Calculated properties

Formula, Space group, System, Theory, Remark, Result
InH⁻ formation by electron attachment to gas-phase InHBr with loss of a neutral bromine atom, -, -, PBE0-D3(BJ)//ωB97X-D3(BJ), not checked against measurements, thermochemical onset at 0 K 1.93 eV
gaseous Nb(NEt2)3, -, name: tris(diethylamido)niobium, ωB97M-V//ωB97X-D3(BJ), -, Nb 4d character of the added electron's orbital in the geometry-optimised anion 90 %; r_rms of the extra electron's orbital in the relaxed anion 1.5 Å
"free-standing (100)-oriented anatase TiO2 film (I41/amd, 8 cation layers thick)", -, "2×1 in-plane cell, uptake of 4 H2O per face per 72 Å²", r2SCAN+rVV10, this method missed its lab check, "surface energy γ (mean of both faces, relative to the crystal and free H2O at 0 K) -0.02 J/m2; binding energy per adsorbed H2O relative to the pristine film (negative for favorable binding) -1.108 eV"
second transition state in the aqueous cleavage of the Ge-O bond of Ge(OH)3-OH by HCl, -, "3 further explicit waters, etchant at 1 mol/L, its parts already together, associative path; at this point: H transfer", ωB97M-V/SMD//B3LYP-D4, -, Ge-O WBO (bond to leaving group) 0.51; IAO-derived charge of the germanium center 1.63 e; intrinsic atomic orbital (IAO) charge of the departing oxygen -0.76 e
amorphous InGaZnO4 (cooled at 3 K/ps), -, nearest metal to an H on metal at an O vacancy holding one H (charge -1; with two electrons trapped on metals), r2SCAN ΔSCF, not checked against measurements; a learned potential made the glass; most sites may ionize in a larger cell; most sites are probably less stable than at charge +1, 1σ of the In 3d CLS (N = 5 sites with In as that atom) 0.30 eV
Ge1 Ir1 Y1, "Pnma, no. 62", "geometry optimized at the r²SCAN level, axis convention b < a < c", LAK + Boltzmann transport with a constant relaxation time, the same calculation in r2SCAN missed its lab check on Hall coefficients for a constant mean free path; the mean Hall coefficient's sign depends on the scattering that is assumed, "ordinary Hall coefficient for B ∥ a and ω_cτ ≪ 1 at 295 K (R_H < 0 for electrons) 6.18 ×10⁻¹⁰ m³/C; ordinary Hall coefficient R_0 at 295 K in a weak field parallel to b (negative for electron-like carriers) 2.17 ×10⁻¹⁰ m³/C; ordinary Hall coefficient R_0 in the low-field limit (T = 295 K, H ∥ c, negative for electrons) -3.74 ×10⁻¹⁰ m³/C; ordinary ⟨R_H⟩ (295 K, B → 0, orientation average) 1.54 ×10⁻¹⁰ m³/C"
gas-phase EI fragmentation GeClBr3 + e⁻ → [GeBr3]⁺ + Cl + 2e⁻, -, -, CCSD(T)//ωB97X-D3(BJ), not checked against measurements, thermochemical onset at 0 K 11.75 eV
"amorphous mixed oxide of indium, gallium and zinc in the atomic proportions 2:1:1", -, "Zn atom (bonded to 4 O at 1.88 to 2.06 Å) (the lower in coupling of 2 such), non-defective cell, melt-quench realization 3", r2SCAN, such values missed their lab check; a learned potential made the glass, C_Q (e²qQ/h) of ⁶⁷Zn 20.1 MHz; EFG asymmetry parameter η 0.56
Si-terminated HfSi(210) slab with HCN adsorbed (bulk axes b < c < a), -, -, rev-vdW-DF2, this method missed its lab check on binding energies, harmonic Gibbs free energy of adsorption at 10 Pa and 200 °C -0.53 eV; harmonic Gibbs free energy of adsorption at 10 Pa and 300 °C -0.27 eV; harmonic Gibbs free energy of adsorption at 10 Pa and 400 °C -0.02 eV
interstitial H2O (molecular or as 2 OH) in a-In-Ga-Zn-O with In:Ga:Zn = 3:2:1, -, "Fermi level at the conduction band minimum, against water vapour", DD-PBE0, "a learned potential made the glass; not checked against measurements, and a related check on crystals missed; without dispersion", "standard deviation over sites beside voids of the formation energy (charge 0, as two hydroxyls) 0.42 eV; standard deviation over sites beside voids of the formation energy (charge 0, as a whole molecule) 0.25 eV"
gaseous InCl2(StBu), -, name: (tert-butanethiolato)dichloroindium, ωB97X-D3(BJ), -, stockholder (Hirshfeld) charge on In 0.57 e; Hirshfeld charge on each Cl atom -0.26 e; Hirshfeld charge on the tert-butanethiolato ligand -0.07 e
reaction Ru(acac)2(CO)2* → Ru(CH3C(O)CHC(CH2)O)(acac)(CO)2* + H* on Ru(0001) precovered with 5.0 H per nm², -, "1.59 nm² cell, acac: acetylacetonate", rev-vdW-DF2, the search may have missed a lower arrangement of the layer, "C-H bond length in the transition state (breaking bond) 1.40 Å; imaginary frequency of the transition state (magnitude, rigid slab) 704 cm-1; Bader charge on the adsorbate in the transition state (net) -0.97 e; ΔE_ZPE‡ for the forward reaction -0.13 eV"